Calculated properties

GGA-PBEsol run on Re3Si in Pm-3n, No. 223 finished: formation energy = 0.22 eV per atom [measured: Re3Si (phase not stated): formation enthalpy = -51.7 kJ/mol (298 K)]